Simulation summary

wurtzite-structure GaN with 16.7% of its cation sites occupied by Gd ((0001) film, in-plane biaxial strain -3%, a single quasi-random Ga40Gd8N48 configuration) was studied in HSE06 on r2SCAN+rVV10 geometries (remark: this method missed its lab check; 4f levels left out), where its calculated energy gap (counting any defect levels) equals 3.13 eV.
Within r2SCAN on HSE06 geometries, the complex formed by a F interstitial defect and Pt on a lattice site (F_i–Pt_Si) in diamond cubic Si in Fd-3m, cubic (charge 0, spin 1/2, about Cs symmetry, nucleus: Si with 4 Si at 2.36 Å, 5.93 Å from the atom with the most spin, mean of 2 alike) (remark: sensitive to the k-mesh; the isotropic part lacks core polarization) is found to have a ²⁹Si isotropic hyperfine coupling constant of -33.2 MHz and a ²⁹Si anisotropic HFCC A_aniso (A∥ = A_iso + 2A_aniso) of -4.30 MHz.
Within DD-PBE0 on HSE06 geometries, a Cl-on-N substitution (Cl_N) in wurtzite AlN in P63mc, hexagonal (charge +1, spin 1/2, about Cs symmetry, nucleus: Al with 4 N at 1.85 to 1.92 Å, 4.84 Å from the atom with the most spin) is found to have an e²qQ/h of ²⁷Al of 3.33 MHz and a Voronoi atomic spin population ρ of 0.010 electrons.
Within rev-vdW-DF2//r2SCAN+rVV10, the reaction O-H* + PCl3 → O-PCl2* + HCl on a-SiO2 (4.1 OH/nm²) (in-plane cell area 1.45 nm²) (remark: not checked against measurements; one patch of a glass that a learned potential made; the slab has a lower form) is found to have a reaction energy from the separated reactants to the adsorbed products of -0.36 eV, an overall reaction energy, separated reactants to separated products of -0.04 eV and a desorption energy of the gaseous by-product of 0.32 eV.
A C atom (in CH4, which has no bond to the surface; bonded to 4 H) of reacted CH3 (turned into CH4 (with H from the slab, with no bond to the surface)) on Ru(0001) surface with a monolayer of hydrogen adsorbed at fcc hollow sites (adsorption density 0.99 nm⁻²) was studied in RPBE ΔSCF on r2SCAN+rVV10 geometries (remark: other products may be lower), where its binding energy Eb of the carbon 1s level with respect to the Fermi energy after calibration to one experimental line equals 284.18 eV.
A C atom (in CH3; bonded to 3 H, and to Ir of the surface) of the adsorbed product of the step NMe2* → NMe* + CH3* (earlier: NMe2 is adsorbed alone) on bare Ir(111) slab (adsorption density 0.98 nm⁻²) was studied in PBEsol ΔSCF on r2SCAN+rVV10 geometries (remark: its lab check passed, but had no case like this; the product may have lower forms), where its binding energy Eb of the carbon 1s level with respect to the Fermi energy after calibration to one experimental line equals 282.84 eV.
the gas-phase reaction As(OiPr)3 → As(OH)(OiPr)2 + propene was studied in transition-state theory on ωB97M-V//PBE0-D3(BJ) (remark: not checked against measurements), where its log10 k_uni (s⁻¹) in the high-pressure limit at 200 °C equals -13.2, its log10 k_uni (s⁻¹) in the high-pressure limit at 300 °C equals -8.4 and its log10 k_uni (s⁻¹) in the high-pressure limit at 400 °C equals -5.1.
An O atom (bonded to 3 In and 1 Ga; 3.08 Å from the defect) at interstitial H (charge -1; as a hydroxyl; nearest metals Zn at 2.4 Å, Zn at 2.4 Å, Ga at 2.5 Å, In at 2.9 Å and Ga at 2.9 Å) in amorphous InGaZnO4 of low density (5.53 g/cm³) was studied in DFT-r2SCAN (remark: such values missed their lab check; a learned potential made the glass; metals trap two of the electrons, and in HSE06 such forms are almost never as stable as charge +1; includes a lasting rearrangement of the glass), where its nuclear quadrupole coupling constant C_Q of ¹⁷O equals -2.15 MHz and its quadrupolar asymmetry parameter ηQ equals 0.45.
the gas-phase dissociation ZnCl(OtBu)⁻ → Zn(OtBu) + Cl⁻ was studied in ωB97M-V//ωB97X-D3(BJ) (remark: not checked against measurements), where its 0 K dissociation energy equals 1.71 eV.
gaseous Mg(O2CH)2 (name: bis(formato)magnesium) was studied in binary-encounter-Bethe (BEB) theory on Hartree-Fock orbitals with an ωB97M-V threshold (remark: not checked against measurements), where its total electron-impact ionization cross section at 12 eV equals 0.0206 Å², its total electron-impact ionization cross section at 15 eV equals 0.521 Å², its total electron-impact ionization cross section at 20 eV equals 2.13 Å², its total electron-impact ionization cross section at 30 eV equals 5.41 Å², its total electron-impact ionization cross section at 50 eV equals 8.73 Å² and its total electron-impact ionization cross section at 70 eV equals 9.94 Å².
A C atom (in C5H7O2; bonded to O and 2 C; one of 2 alike) of reacted acetylacetone (enol) (split into C5H7O2 (on Hf) and H (on O)) on hydroxylated monoclinic HfO2(001) surface (7.6 bridging OH/nm²) (adsorption density 0.95 nm⁻²) was studied in r2SCAN+rVV10 (remark: other products may be lower), where its length of the C–O bond equals 1.26 Å, its d_min(C–C) equals 1.41 Å, its maximum bond distance r_max(C–C) equals 1.51 Å and its vertical distance above the highest heavy atom of the adsorbate-free surface equals 3.1 Å.
Within PBEsol on r2SCAN geometries, the model's 2 Hf atoms bonded to four O and one W in the amorphous HfO2 in a stack of pair of W(110) electrodes separated by amorphous HfO2 (remark: atoms' shifts narrowly missed their lab check; one small model of the interface; the stack has a lower, rebuilt form; the shift's zero is unsure by a few tenths of an eV; the frozen core made Hf's shifts 21% too large in test molecules) is found to have a mean initial-state ΔEB(Hf 4f) relative to the mean EB at 3–5.5 Å from the metal in amorphous HfO2 of -0.57 eV, a minimum initial-state ΔEB(Hf 4f) relative to the mean EB at 3–5.5 Å from the metal in amorphous HfO2 of -0.71 eV and a maximum initial-state ΔEB(Hf 4f) relative to the mean EB at 3–5.5 Å from the metal in amorphous HfO2 of -0.42 eV.
the BH2F adsorbate on Mo(321) was studied in r2SCAN+rVV10//rev-vdW-DF2 (remark: the same calculation in rev-vdW-DF2 missed its lab check on binding energies), where its adsorption free energy in the harmonic approximation at 200 °C and 10 Pa equals -1.03 eV, its adsorption free energy in the harmonic approximation at 300 °C and 10 Pa equals -0.78 eV and its adsorption free energy in the harmonic approximation at 400 °C and 10 Pa equals -0.53 eV.
Within ωB97M-V/SMD//B3LYP-D4, Si–H oxidation in Si(SiH3)(OH)2–H (Si cluster model) by CH3CO3H(aq) (3 extra explicit H2O, [etchant] = 1 M, multistep oxidation pathway) (remark: this method missed its lab check; the change with temperature is unreliable) is found to have a Gibbs free energy barrier at 80 °C (largest rise from the reactants or any preceding minimum) of 114.1 kJ mol⁻¹ and a per-bond log10 TST rate (rate in s⁻¹) for 1 M etchant at T = 80 °C of -4.0.
Within HSE06 (relaxed in HSE06), F on O's site in amorphous In-Ga-Zn oxide (In:Ga:Zn = 2:1:2) (Fermi level at the conduction band minimum, against ½F2 and ½O2) (remark: a learned potential made the glass; not checked against measurements; some sites trap no further electrons; some of its traps are shallow in r2SCAN, and may ionise in a larger cell) is found to have a standard deviation of the formation energy over sites, charge state -1 of 0.53 eV.
Within DFT-r2SCAN, the complex formed by a vacant O site and a Si-on-Al substitution (Va_O–Si_Al) in α-Al2O3 (lowest-energy configuration for each charge state) (remark: not checked against measurements) is found to have a trap level Et − Ev (-1/-2) of 6.02 eV, a pressure coefficient of the energy separation from the VBM up to the (-1/-2) level of 33 meV/GPa and a shift per unit pressure of the (-1/-2) trap depth measured from the conduction band edge, EC − ET of 17 meV/GPa.
Within r2SCAN+rVV10, wurtzite-structure GaN with 33.3% of its cation sites occupied by Er (cell relaxed to zero stress, single Ga32Er16N48 SQS, all units switched together via the layered hexagonal phase) (remark: not checked against measurements) is found to have a polarisation switching barrier of 250.2 meV per formula unit, a ΔE between final and initial polarization states, E_final − E_initial, with dopants kept on their original sites of 1.1 meV per formula unit and a c-axis spontaneous polarization, half the polarization change on switching of 108.4 μC/cm².
the reaction Ni(cyclo[CCHCHCHCH])(Cp)* → Ni(Cp)* + cyclo[CCHCHCHCH]* on Ni(111) was studied in RPBE//rev-vdW-DF2 (remark: this method puts whole depositions too far uphill), where its ΔE of reaction with adsorbates at infinite separation equals 0.42 eV.
Within r2SCAN+rVV10 with HSE06 band edges, a Mg-on-As substitution (Mg_As) in α-As2Se3 (site 4e (3 × Se, mean bond length 2.42 Å)) (remark: a charge may not be stable; a further charge may be stable; this method missed its lab check) is found to have a most positive thermodynamically stable charge state of 3 e.
the gas-phase bond fission of MoO2HCl yielding MoO2Cl + H was studied in r2SCAN-D4//ωB97X-D3(BJ) (remark: not checked against measurements), where its bond dissociation energy at 0 K equals 2.97 eV.
sulfur grain boundary diffusion in fcc copper at the Σ9 (221)[1-10] symmetric tilt GB was studied in DFT-r2SCAN (remark: this method missed its lab check), where its substitutional S energy relative to the most stable S site there equals 0.00 eV, its E(S_Cu + V_Cu pair) − E(most stable S state there) equals 0.36 eV and its energy of interstitial or interstitialcy S above the most favourable S configuration there equals 0.33 eV.
anatase TiO2 with 1 Y for Ti and 1 V for Ti in 8 formula units (lowest arrangement found, stress-free, space group Cm, the ideal anatase cell's axes a ≤ b) was studied in DFT-PBEsol (remark: the same calculation in r2SCAN+rVV10 missed its lab check; functionals give different space groups; the cell is polar, so this may be a frozen ferroelectric's response), where its ω_soft (E ∥ a) equals 30 cm-1, its ω_soft (E ∥ b) equals 90 cm-1, its soft-mode frequency (E ∥ c) equals 176 cm-1, its relative contribution of the soft mode to the lattice dielectric constant along a equals 0.90, its soft-mode share of the b-axis lattice permittivity equals 0.14 and its soft-mode share of the c-axis lattice permittivity equals 0.23.
Within HSE06 on r2SCAN geometries, ZnO (space group P63mc) doped with 2.6×10²¹ cm⁻³ B (6.25% of the Zn sublattice) (periodic charge-neutral doping, pristine r2SCAN lattice constants, SOC not included) (remark: this method missed its lab check; the mass is rough, as the band is strongly mixed) is found to have an optical m* for n-type carriers of 0.633 m₀ and an unscreened plasma energy ħω_p of 2.40 eV.
Within r2SCAN+rVV10, a Ga dangling bond back-bonded to three N atoms near the interface of SiO2 on the polar faces of Al0.25Ga0.75N (0.6 Å into the Al0.25Ga0.75N from interface 1, the metal face, (0001), of Al0.25Ga0.75N against SiO2, total charge 0, reaction: among the atoms of Ga• + HF, a step that breaks O-H and forms O-H) (remark: one path at one site in one model; a more direct path may be much lower; more than one step, with one saddle converged; not checked against measurements) is found to have an ETS − E(DB⁰) − E(HF, gas) of -0.18 eV.
Within PBEsol on r2SCAN+rVV10 geometries, substitutional Ti on the Al site at the 180° domain wall lying in the (10-10) plane of wurtzite AlN (zigzag inversion domain wall IDB*, defect charge +1, one defect in every 93 Å² of wall plane) (remark: not checked against measurements; uncorrected for its images' field, which can attract the wall) is found to have a defect-to-DW binding energy (positive means attraction) of 0.071 eV and a magnitude of the defect energy difference between the two domains of 0.000 eV.
V_N near the Si4O5N2/Si(001) interface (z = 0.4 Å into a-Si4O5N2 (z = 0 at interface 1), bonding neighbors: 3 Si) was studied in DFT-r2SCAN (remark: one site in one model; one charge is only metastable; the same calculation in HSE06 missed its lab check), where its thermodynamic transition level ε(0/-1) relative to the Si valence band maximum equals 0.98 eV.
HO2⁻-driven oxidation in aqueous medium of the Ge–Si bond in a cluster mimicking SiGe beneath a native oxide film (Ge(OSiH3)3-SiH3) (3 extra explicit H2O, [etchant] = 1 M, multistep oxidation pathway) was studied in ωB97M-V/SMD//B3LYP-D4 (remark: this method missed its lab check; the change with temperature is unreliable; another path, with a much lower barrier, may be taken instead; ωB97M-V's barriers for Ge and SiGe are far above those from measured etch rates), where its Gibbs free energy barrier at 80 °C (largest rise from the reactants or any preceding minimum) equals 51.5 kJ mol⁻¹ and its per-bond log10 TST rate (rate in s⁻¹) for 1 M etchant at T = 80 °C equals 5.2.
Within r2SCAN-D4/SMD//B3LYP-D4, the aqueous cleavage of the Hf-O bond of Hf(OH)3-OTi(OH)3 (a cluster model of doped or mixed HfO2) by HF (3 extra explicit H2O, [etchant] = 1 M, incoming ligand coordinates to the metal first) (remark: this method missed its lab check; the metal has fewer neighbors than in many solids, so may react far more easily than its film; the metal may hold too few waters; ωB97M-V's barriers on metals are below measured ones; forms with a further bridge, which can be much lower, were left out) is found to have a Gibbs free energy barrier at 25 °C (largest rise from the reactants or any preceding minimum) of 64.1 kJ mol⁻¹ and a per-bond log10 TST rate (rate in s⁻¹) for 1 M etchant at T = 25 °C of 1.6.
the gas-phase electron-impact dissociative ionization e + YO(OH) → YO⁺ + OH + 2e was studied in ωB97M-V//ωB97X-D3(BJ) (remark: not checked against measurements), where its thermochemical onset at 0 K equals 10.65 eV.
surface decomposition of SiHF* to SiF* + H* on the Si termination of NiSi2(111) was studied in rev-vdW-DF2 (remark: not checked against measurements), where its ΔE of reaction with adsorbates at infinite separation equals 0.08 eV.
the gas-phase protolysis SiH2Cl2 + N2H4 → SiH2ClNHNH2 + HCl was studied in r2SCAN-D4//ωB97X-D3(BJ) (remark: the same calculation in ωB97M-V missed its lab check on activation energies; the saddle lies below the separated products), where its activation enthalpy at 298 K relative to the separated reactants on the singlet surface equals 11.2 kJ mol⁻¹.
A Si atom (bonded to 4 O at 1.59 to 1.62 Å; 3.4 Å from the defect's centre; 2.4 Å into the amorphous SiO2 from the interface) at interstitial H (charge -1; 0.1 Å into the Si from the interface) in a stack of SiO2/Si(110) stack was studied in PBEsol ΔSCF on HSE06 geometries (remark: atoms' shifts narrowly missed their lab check; one small model of the interface; the frozen core made Si's shifts 12% too large in test molecules; includes this model's interface dipole), where its Si 2p BE shift (zero at the mean line inside defect-free Si) equals 2.53 eV, its Si 2p binding energy shift due to initial-state effects, relative to the line averaged over the silicon interior before the defect is introduced equals 0.58 eV and its screening contribution to the Si 2p binding-energy shift with respect to the average inside the silicon without the defect equals 1.95 eV.